Simulation summary

* adsorbate-free GaAs(111)A in its (2×2) phase, neutral Se atom on As's site, 1.66 nm² supercell: RPBE//r2SCAN+rVV10 (remark: r2SCAN+rVV10 missed its lab check; includes a rearrangement of the surface; may include the trapping of the dopant's carrier) segregation energy from the sixth atomic layer to the second atomic layer (a fourfold site) (negative if favourable) -0.18 eV